Computed values

La₂Rh₂In₃(100) surface (C2/m), 9.4 Å film
functional: r2SCAN+SOC
WF: 3.24 eV